First-principles data

SrZnCo(PO4)2 (P-1, triclinic)
functional: r2SCAN+U
largest atomic moment: 2.60 μB
magnetisation: 0.00 T
lead of parallel spins over the best other order: -1 meV per magnetic atom

lithium chromium titanium oxide LiCrTiO4 (Imma, orthorhombic)
functional: r2SCAN+U
largest atomic moment: 2.40 μB
magnetisation: 0.00 T
lead of parallel spins over the best other order: -22 meV per magnetic atom